substitutional N on the O site near the a-SiO<sub>2</sub>/a-InGaZnO<sub>4</sub> interface, model 2 (a-InGaZnO<sub>4</sub> side of interface 1, d = 1.5 Å) was studied in HISS (remark: one site in one model; a metastable level in HSE06; a nearby site is lower; a lower state of another sort isn't counted; includes a wider rearrangement of the stack; an unsure charge correction; the same calculation in HSE06 missed its lab check), where its transition level above valence band of amorphous InGaZnO4 (+3/+2) equals 1.62 eV.